DFT results

1. 3C-SiC (F-43m) with Sn on 3.7% of the C sites (1.8×10²¹ cm⁻³), periodic array of neutral dopants, at the undoped r2SCAN lattice, no spin-orbit coupling: HSE06 on r²SCAN geometries (remark: not checked against measurements; the valence band edge is ill-defined) theoretical mean energy of the Sn p level in the gap (above the valence band edge) 1.24 eV, theoretical bottom of the Sn p level in the gap (above the valence band edge) 1.04 eV, theoretical top of the Sn p level in the gap (above the valence band edge) 1.54 eV, in-gap Sn p-level filling 100 %, share on Sn of the Sn p level in the gap 33 %